Fm-3m Pd(111) on I-42d CuAlTe2(110) / r²SCAN+rVV10 / shortest nearest-neighbor distance across the interface: 2.34 Å / dipole potential step across the interface: 0.762 eV
hexagonal Ti5Si3(10-10) deposited on rhombohedral AlF3(01-12) / r²SCAN+rVV10 / shortest nearest-neighbor distance across the interface: 1.99 Å / dipole potential step across the interface: -2.08 eV
Pnma Co2Si(100) on I-42d CaGeN2(100) / r²SCAN+rVV10 / shortest nearest-neighbor distance across the interface: 1.71 Å / dipole potential step across the interface: 0.520 eV
cubic GaN(110) deposited on orthorhombic Ba3P4(100) / r²SCAN+rVV10 / shortest nearest-neighbor distance across the interface: 1.81 Å
cubic Pd(100) deposited on cubic Y3Al5O12(100) / r²SCAN+rVV10 / shortest nearest-neighbor distance across the interface: 2.03 Å / dipole potential step across the interface: 0.831 eV
hexagonal Mg(0001) deposited on cubic CdS(111)A / r²SCAN+rVV10 / shortest nearest-neighbor distance across the interface: 2.37 Å / dipole potential step across the interface: -0.890 eV
rhombohedral KLaO2(10-14) deposited on cubic Si(100) / r²SCAN+rVV10 / shortest nearest-neighbor distance across the interface: 1.76 Å
tetragonal NbRu(111) deposited on monoclinic ZrMo2O8(20-1) / r²SCAN+rVV10 / shortest nearest-neighbor distance across the interface: 2.02 Å / dipole potential step across the interface: -1.07 eV
Fm-3m YP(100) on P63/mmc MgMoN2(10-12) / r²SCAN+rVV10 / shortest nearest-neighbor distance across the interface: 1.68 Å / dipole potential step across the interface: -0.306 eV
P-62m TaN(10-10) on P63/mmc Al5C3N(0001) / r²SCAN+rVV10 / shortest nearest-neighbor distance across the interface: 1.98 Å / dipole potential step across the interface: 1.58 eV
cubic Cs(110) deposited on cubic GaP(110) / r²SCAN+rVV10 / shortest nearest-neighbor distance across the interface: 3.41 Å / dipole potential step across the interface: -2.40 eV
hexagonal Pd2Si(10-10) deposited on tetragonal BaSe3(100) / r²SCAN+rVV10 / shortest nearest-neighbor distance across the interface: 2.24 Å / dipole potential step across the interface: -0.479 eV
P63/mmc Ta2GaC(0001) on Fm-3m Xe(111) / r²SCAN+rVV10 / shortest nearest-neighbor distance across the interface: 4.18 Å / dipole potential step across the interface: 0.488 eV
hexagonal NbSe2(0001) deposited on cubic BeSe(100), lattice match 3 / r²SCAN+rVV10 / shortest nearest-neighbor distance across the interface: 2.26 Å / dipole potential step across the interface: -0.0529 eV
hexagonal Mo2GaC(10-12) deposited on rhombohedral BaNiF6(11-20) / r²SCAN+rVV10 / shortest nearest-neighbor distance across the interface: 1.94 Å / dipole potential step across the interface: -3.12 eV
P63/mmc GaSe(0001) on Fd-3m Si(111) / r²SCAN+rVV10 / shortest nearest-neighbor distance across the interface: 3.39 Å
cubic Cu(111) deposited on tetragonal CuGaS2(101) / r²SCAN+rVV10 / shortest nearest-neighbor distance across the interface: 2.25 Å / dipole potential step across the interface: -0.0294 eV
cubic TiN(100) deposited on tetragonal ZnAl2Se4(100) / r²SCAN+rVV10 / shortest nearest-neighbor distance across the interface: 2.87 Å / dipole potential step across the interface: -1.29 eV
orthorhombic Y3Ge5(001) deposited on monoclinic Sc2Si2O7(110) / r²SCAN+rVV10 / shortest nearest-neighbor distance across the interface: 2.11 Å / dipole potential step across the interface: 0.228 eV
tetragonal Ta2Ni(211) deposited on cubic RbCaF3(100) / r²SCAN+rVV10 / shortest nearest-neighbor distance across the interface: 2.06 Å / dipole potential step across the interface: 2.92 eV
hexagonal LaCu2(10-10) deposited on cubic NaF(100) / r²SCAN+rVV10 / shortest nearest-neighbor distance across the interface: 2.21 Å / dipole potential step across the interface: 1.76 eV
tetragonal TaO2(100) deposited on cubic BN(110) / r²SCAN+rVV10 / shortest nearest-neighbor distance across the interface: 1.48 Å / dipole potential step across the interface: -1.06 eV
tetragonal MoSi2(001) deposited on SiO2(110) (I-42d) / r²SCAN+rVV10 / shortest nearest-neighbor distance across the interface: 1.65 Å
cubic Au(100) deposited on cubic MgSe2(100) / r²SCAN+rVV10 / shortest nearest-neighbor distance across the interface: 2.53 Å / dipole potential step across the interface: 0.537 eV